The 193Ir Mössbauer spectrum of La2IrGa3 (Cm) was studied in r²SCAN, where its QS(Ir) equals -1.45 mm/s, its principal component of the electric field gradient at the iridium site equals -9.15 ×10²¹ V/m² and its η$_{Q}$(Ir) equals 0.38.
Within r2SCAN+U, HoVO$_{3}$ (holmium vanadium oxide) (P2$_{1}$/c, #14) is found to have an elastic tensor component C$_{11}$ of 333 GPa, an elastic tensor component C$_{12}$ of 118 GPa, an elastic tensor component C$_{13}$ of 144 GPa, an elastic tensor component C$_{22}$ of 305 GPa, an elastic tensor component C$_{23}$ of 168 GPa and an elastic tensor component C$_{33}$ of 357 GPa.
Holes in Hg4ZnTe5 (R3m) was studied in r2SCAN + SOC (remark: The undoped crystal's own electrons and holes change the coefficient by 10 μV/K or more up to 10¹⁹ per cm³ at 300 K, up to 10¹⁹ at 600 K and up to 10²⁰ at 900 K, and the second set's often at heavier doping and lower temperature too. Those values, of which some even have their sign reversed, hang on the overlap, and on giving electrons and holes the same relaxation time. r2SCAN can close a real gap), where its maximum S²σ/τ at 300 K for abs(S) ≥ 100 μV/K equals 2.2 ×10¹⁰ W/(m K² s), its maximum S²σ/τ at 600 K for abs(S) ≥ 100 μV/K equals 8.4 ×10¹⁰ W/(m K² s) and its maximum S²σ/τ at 900 K for abs(S) ≥ 100 μV/K equals 18 ×10¹⁰ W/(m K² s).
intermetallic Sr$_{5}$Ni$_{4}$Zn (C2/m, #12) was studied in r²SCAN, where its V/N equals 29 Å³ per atom.
the I4/mmm Ba$_{4}$As$_{2}$O(001)/C2/c BiVO$_{4}$(010) interface was studied in r2SCAN+rVV10 with HSE06 band edges (remark: this method missed its lab check), where its conduction band offset ΔE$_{c}$ (positive if lower in the substrate) equals 0.64 eV.
the R$\bar{3}$m Ge$_{4}$As$_{2}$Te$_{7}$(0001)/Pnma YScO$_{3}$(110) interface was studied in r2SCAN+rVV10 with HSE06 band edges (remark: this method missed its lab check), where its conduction band offset ΔE$_{c}$ (positive if lower in the substrate) equals -4.25 eV.
Within HSE06 + SOC, positive charge carriers (holes) in ordered Cs$_{0.5}$Li$_{0.5}$F (C2/c, #15) (remark: The holes are so heavy that they may hop rather than move in bands, which the calculation assumes) is found to have a max. power factor/τ (T = 300 K) of 15 ×10¹⁰ W/(m K² s), a max. power factor/τ (T = 600 K) of 16 ×10¹⁰ W/(m K² s) and a max. power factor/τ (T = 900 K) of 16 ×10¹⁰ W/(m K² s).
Within HSE06 + SOC, electrons in AuAlSe2 (P42/m) is found to have a max. power factor/τ (T = 300 K) of 13 ×10¹⁰ W/(m K² s), a max. power factor/τ (T = 600 K) of 38 ×10¹⁰ W/(m K² s) and a max. power factor/τ (T = 900 K) of 67 ×10¹⁰ W/(m K² s).
Within r2SCAN+U, CeH₂CP₂O₆ (C2/m, No. 12) (at 600 kelvin) is found to have a median mean free path (MFP) of heat-conducting phonons of 14 nm.
Within GW (G₀W₀@r2SCAN), CuIn$_{5}$Se$_{4}$S$_{4}$ (P$\bar{4}$2m, #111) is found to have a theoretical band-gap energy of 1.3 eV. As measured, CuIn5Se4S4 (phase not stated) has a band gap of 1.3 eV (film, spray pyrolysis).
Ti4Mn3Al (P4/mmm) was studied in r²SCAN, where its Young's modulus (Y) equals 185 GPa and its universal anisotropy index A^U equals 0.14.
WMo$_{2}$S$_{6}$ (tungsten molybdenum sulfide) (P3m1, #156) was studied in HSE06 + SOC, where its intrinsic electrical conductivity in the c direction divided by the relaxation time at 900 K equals 0.00023 ×10¹⁸ per Ω m s.
FeCoAl2 (P4/mmm) was studied in r2SCAN + SOC, where its magnetic anisotropy energy density equals 0.59 MJ/m³ and its E$_{MAE}$ equals 0.086 meV per magnetic atom.
Within r2SCAN+rVV10, CdSnSbP (Cc, #9) is found to have a Cd rms displacement from equilibrium along a, ⟨u_a²⟩^(1/2), at 298 K of 0.134 Å, an rms vibrational amplitude of Cd in the b direction at 298 K of 0.134 Å, an rms thermal displacement of Cd atoms parallel to c at 298 K of 0.138 Å, a Sn rms displacement from equilibrium along a, ⟨u_a²⟩^(1/2), at 298 K of 0.110 Å, an rms vibrational amplitude of Sn in the b direction at 298 K of 0.110 Å and an rms thermal displacement of Sn atoms parallel to c at 298 K of 0.105 Å.
P2$_{1}$2$_{1}$2 Pd$_{7}$Se$_{4}$(110) grown on R$\bar{3}$m SrCN$_{2}$(01$\bar{1}$2) was studied in r2SCAN+rVV10 (remark: this method failed a lab check: work of separation), where its interfacial work of separation equals 0.72 J/m².
intermetallic RuRhPdPt (P4mm, #99) was studied in r²SCAN, where its principal component of the electric field gradient at the platinum site equals 3.30 ×10²¹ V/m² and its η$_{Q}$(Pt) equals 0.00.